Calculated properties

amorphous indium zinc oxide with an atomic In:Zn ratio of 2:1, In atom (bonded to 6 O; 3.86 Å from the defect) at interstitial H (charge -1; as a hydroxyl; nearest metals In at 2.4 Å, In at 2.5 Å, In at 2.6 Å, Zn at 2.6 Å and In at 2.9 Å) / HSE06 on r2SCAN geometries (remark: such values missed their lab check, which had only other elements; a learned potential made the glass; the structure isn't a minimum in HSE06; it may ionize in a larger cell; metals trap two of the electrons, and in HSE06 such forms are almost never as stable as charge +1; includes a lasting rearrangement of the glass) / ¹¹⁵In nuclear quadrupole coupling constant (C_Q): -293 MHz
GeSe2 in the amorphous state, one Ne atom / rev-vdW-DF2 on r2SCAN+rVV10 geometries (remark: not checked against measurements; a learned potential made the glass) / E(host + gas) − E(host) − E(free gas) at the most stable site (median of 5 cells): -0.08 eV
a-InGaZnO (In:Ga:Zn = 2:1:2), O atom (bonded to 2 In and 2 Ga; 3.25 Å from the defect) at an O vacancy with one H 2.3 Å away (charge -1; as H on metal; the missing O was bonded to 2 In and 1 Zn; the metals nearest to the vacant site are In at 1.6 Å, In at 1.8 Å, Zn at 2.3 Å, Zn at 2.8 Å and Zn at 3.3 Å) / LAK on r2SCAN geometries (remark: such values missed their lab check; a learned potential made the glass; metals trap two of the electrons, and in HSE06 such forms are almost never as stable as charge +1) / oxygen-17 quadrupolar coupling C_Q: 2.03 MHz
Al on Ga's site with added H near the interface of amorphous Al2O3 on β-Ga2O3(-201), 2.3 Å into the β-Ga2O3 from interface 1 / DFT (r2SCAN) (remark: one site in one model; shallow levels aren't counted; its depth differs with its charge) / stable charge across the gap of β-Ga2O3: 1 e
reaction Co(CH3NC(CH3)NCH2)* → Co* + CH3NC(CH3)NCH2* on Co/Si-terminated CoSi2(110) / harmonic transition-state theory on optB88-vdW//rev-vdW-DF2 (remark: the same calculation in rev-vdW-DF2 missed its lab check on barriers; an earlier saddle may be higher) / log10 of the forward rate constant in s⁻¹ at 200 °C: 9.9 / log10 of the forward rate constant in s⁻¹ at 300 °C: 10.5 / log10 of the forward rate constant in s⁻¹ at 400 °C: 10.9 / base-10 logarithm of the per-site reverse rate constant in s⁻¹ at 300 °C and unit coverages: 4.0
MgF2(110), ligand transfer F* + SiBr4 → Br* + SiFBr3, which hands Br to a top Mg atom (originally bonded to 5 F), 1.58 nm² cell / HSE06-D3(BJ)//r2SCAN+rVV10 (remark: r2SCAN+rVV10 missed its lab check on barriers) / activation energy from the adsorbed state: 0.70 eV / transition-state energy relative to the separated reactants: -0.22 eV / barrier for the reverse step, starting from the adsorbed products: 0.53 eV
third transition state in the aqueous cleavage of the Si-C bond of SiF3-CH2Cl (a cluster model of a low-k film, as made or after a plasma) by water, 3 further explicit waters, in pure water, associative path; at this point: Si-C breaks and H transfer / ωB97M-V/SMD//B3LYP-D4 / Wiberg bond index (WBI) for the Si-C bond to the departing group: 0.30 / intrinsic atomic orbital partial charge on the central silicon atom: 2.00 e / IAO atomic charge on the departing C atom: -0.71 e
ferroelectric Pca2_1 Hf0.5Zr0.5O2(001) film sandwiched between Ta-terminated TaN(111) electrodes under short-circuit conditions, 8 cation planes thick, ordered alloy, rock-salt TaN strained to fit the film, abrupt single-domain model, polarization counted from cubic fluorite, with 1/2 H added for each outermost cation at its top interface, polarized toward the top interface / LDA on r2SCAN+rVV10 geometries (remark: not checked against measurements; an electrode reconstructed; an electrode reconstructed in the reference capacitor) / change in electron barrier height at the top interface relative to the stoichiometric interface: -0.72 eV
HfZrO4 (Pc), Al on Hf's site next to interstitial H, polar orthorhombic phase, Hf and Zr in alternate (001) planes, charge -1, spin 1/2, about C1 symmetry, nucleus: Hf with 7 O at 2.06 to 2.34 Å, 3.28 Å from the atom with the most spin / hybrid DFT (HSE06) (remark: hardly checked against measurements for such a metal; this charge is never the stable one; the isotropic part lacks core polarization) / principal component of A(¹⁷⁷Hf) with the smallest absolute value: -9.39 MHz / ¹⁷⁷Hf A-tensor eigenvalue of intermediate magnitude: -14.0 MHz / principal component of A(¹⁷⁷Hf) with the largest absolute value: -16.0 MHz
Rh atom inserted into amorphous MgSiO3, charge +2, Fermi level at mid-gap, mean over cells' lowest sites / HSE06 on r2SCAN geometries (remark: not checked against measurements; a learned potential made the glass; the glass settled further in some cells) / formation energy with μ_Rh set to the energy of an isolated Rh atom: -1.58 eV
ethanoic acid adsorbed on an uncovered ruthenium (10-10) surface, coverage 1.09 per nm², intact / r2SCAN+rVV10 (remark: this method missed its lab check) / ΔE_ads (negative means binding): -1.34 eV
bare C54-TiSi2(001), Cl atom (bonded to Mo) of intact adsorbed MoCl5, coverage 0.64 per nm² / PBEsol ΔSCF on r2SCAN+rVV10 geometries (remark: its lab check passed, but had no case like this; the thin slab distorts; the surface is metastable, as it has a lower form; at best metastable, as a reacted form is lower; a charge-transfer final state, so the main line may lie higher) / E_B(Cl 2p3/2) (E_F = 0, calibrated to one experimental line): 197.23 eV
reaction Pt(CH2CHCH2)2* + H* → Pt(CH2CHCH2)* + CH3CHCH2* on Si-terminated PtSi(011) (axes b < a < c) precovered with 2.5 H per nm², 1.58 nm² cell / harmonic transition-state theory on RPBE//rev-vdW-DF2 (remark: the barrier may be too low, as DFT didn't follow the whole path; DFT didn't follow the whole path; may be too fast, as any rise to the separated fragments isn't counted) / log10 of the forward rate constant in s⁻¹ at 200 °C, per site at unit coverages: -5.8 / log10 of the forward rate constant in s⁻¹ at 300 °C, per site at unit coverages: -2.5 / log10 of the forward rate constant in s⁻¹ at 400 °C, per site at unit coverages: -0.1
elementary step RhCl3* → RhCl2* + Cl* on CH3-covered Rh(111) with 7.0 preadsorbed CH3 per nm², 1.01 nm² cell / harmonic transition-state theory on r2SCAN+rVV10//rev-vdW-DF2 (remark: the same calculation in rev-vdW-DF2 missed its lab check on clean surfaces' barriers; the saddle has no imaginary mode on a rigid slab; the slab's lower magnetic state isn't used; may be too fast, as any rise to the separated fragments isn't counted) / log10 of the forward rate constant in s⁻¹ at 200 °C: 5.1 / log10 of the forward rate constant in s⁻¹ at 300 °C: 6.3 / log10 of the forward rate constant in s⁻¹ at 400 °C: 7.2 / log10 of the reactive uptake coefficient at 300 °C, excluding site blocking by the layer: 0.0
gaseous SiH2(AsH3), name: (arsine)dihydridosilicon / binary-encounter-Bethe (BEB) theory on G0W0 levels//ωB97X-D3(BJ) (remark: not checked against measurements) / total ionization cross section at an incident electron energy of 10 eV: 0.688 Å² / total ionization cross section at an incident electron energy of 12 eV: 1.57 Å² / total ionization cross section at an incident electron energy of 15 eV: 3.27 Å² / total ionization cross section at an incident electron energy of 20 eV: 6.03 Å² / total ionization cross section at an incident electron energy of 30 eV: 9.18 Å² / total ionization cross section at an incident electron energy of 50 eV: 10.7 Å²
β-Ga2O3 (C2/m), substitutional indium impurity at the gallium site neighboring a substitutional beryllium impurity at the gallium site, charge +1, spin 1, on the Ga site with 4 O at a mean 1.84 Å and the Ga site with 6 O at a mean 2.00 Å, about C1 symmetry, nucleus: Ga with 6 O at 1.91 to 2.16 Å, 2.16 Å from the atom with the most spin / DD-PBE0 on HSE06 geometries / nuclear quadrupole coupling constant (NQCC) of gallium-69: 22.1 MHz / Voronoi spin population of the atom: -0.006 electrons